Calculated properties

| compound | space group | case | method | remark | γ_surf [J/m²] | experimental value |
|---|---|---|---|---|---|---|
| alpha-MoSi₂ | No. 139 | (110) surface, film 9.0 angstroms in thickness | vdW-DF-C09 | - | 2.70 | - |
| L10 FePd | - | (110) surface, film 11.5 angstroms in thickness | MEAM (force field) | - | 2.06 | - |
| rhombohedral Bi | No. 166 | (0001) surface, film 11.5 angstroms in thickness | PET-MAD-S 1.6 (machine-learned potential) | - | 0.17 | Bi (phase not stated): mean surface energy = 0.5 J/m² (513 K) |
| PtPd2 | I4/mmm | (001) surface, 17.8 Å film | PW91 | doubtful: it includes the strain energy of another functional's geometry | 1.54 | - |
| HfTi₃N₄ | No. 123 | (110) surface, film 6.5 angstroms in thickness | PET-OMAD-S (machine-learned potential) | - | 1.32 | - |
| fluorite-type PtIn₂ | - | (111) surface, film 7.5 angstroms in thickness | DFT (PBEsol) | - | 0.98 | - |
| Ni₂InSb | No. 31 | (100) surface, film 5.8 angstroms in thickness | SevenNet-0 (machine-learned potential) | - | 0.86 | - |
| SmOCl | No. 129 | (100) surface, film 3.9 angstroms in thickness | DFT (PBEsol) | - | 0.42 | - |
| Ga₂Al₂GeO₈ | No. 12 | (001) surface, film 22.9 angstroms in thickness | MS2 | doubtful: it includes the strain energy of another functional's geometry | 1.52 | - |
| Li2SnN2 | P-3m1 | (10-11) surface, 10.0 Å film | DFT (PBEsol) | - | 1.44 | - |
| Al₆As₅P | No. 157 | (10-10) surface, film 12.1 angstroms in thickness | r2SCAN+D3(BJ)-ATM | - | 0.91 | - |
| InGa₂Al₂As₅ | No. 8 | (010) surface, film 8.2 angstroms in thickness | DFT (PBE) | - | 0.58 | - |